First-principles data

[HSE06] (10-10)-oriented Ni3Ta2Zn surface (No. 194), slab thickness = 12.6 Å (remark: doubtful: it includes the strain energy of another functional's geometry): specific surface energy = 2.60 J/m^2
[r2SCAN+D3(BJ)] (100)-oriented Br5Cs2FRe surface (No. 107), slab thickness = 11.2 Å (remark: not the ground state): specific surface energy = 0.19 J/m^2